Simulation summary

Tm(SeO3)Cl [Pnma, No. 62]
functional: DFT-r2SCAN
elastic tensor component C44: 23.9 GPa
elastic tensor component C55: 42.7 GPa
elastic tensor component C66: 7.4 GPa